| Formula | Case | Functional | Lowest Wiberg bond order from Co to ammonia | Highest Wiberg bond order from Co to ammonia | Wiberg bond order from Co to water |
|---|---|---|---|---|---|
| [Co(NH3)4(H2O)2]³⁺(aq) | octahedral structure, 2S + 1 = 1 | ωB97M-V/SMD//B3LYP-D4 with no outer waters | 0.41 | 0.49 | 0.27 |